With PET-OMat-S (machine-learned potential), we obtain for TiMoN (space group I41md, no. 109) an elastic stiffness coefficient c44 of 70.90 GPa.
Calculations on a neutral vacant N site (site 1 of 3) in Hf4ZrN5 (space group R-3m, no. 166) (30-atom cell, from the pure elements) with MACE-MPA-0 (machine-learned potential) yield a formation energy E_f of 3.26 eV.
With GFN1-xTB (tight binding), we obtain for wurtzite SiGe a Voigt–Reuss–Hill shear modulus of 37.81 GPa, an E_Hill of 97.24 GPa, an elastic stiffness coefficient c11 of 132.5 GPa, an elastic stiffness coefficient c12 of 52.84 GPa, an elastic stiffness coefficient c13 of 40.08 GPa and an elastic stiffness coefficient c33 of 150.3 GPa.
Calculations on MgZnAsCl (space group P3m1, no. 156) with DFT (LDA) (remark: doubtful: it includes the strain energy of another functional's geometry) yield a ΔE_f of -0.75 eV per atom.